Calculated properties

* F,H-passivated AlN(101̄0) (1 F per outermost Al, 1 H per outermost N), recoil ejection of Al from the surface, 23.61 eV Al recoil perpendicular to and away from the surface, site 2.45 Å below the outermost atom, 4 Al–N surface bonds, cell area 0.93 nm², 0 K, one run: r2SCAN molecular dynamics site-projected magnetic moment of the Al (atomic spheres) at 4.21 fs 0.00 μ_B, site-projected magnetic moment of the Al (atomic spheres) at 8.71 fs 0.00 μ_B, site-projected magnetic moment of the Al (atomic spheres) at 12.7 fs 0.00 μ_B, site-projected magnetic moment of the Al (atomic spheres) at 17.81 fs 0.00 μ_B, site-projected magnetic moment of the Al (atomic spheres) at 23.41 fs 0.12 μ_B, site-projected magnetic moment of the Al (atomic spheres) at 28.55 fs 0.20 μ_B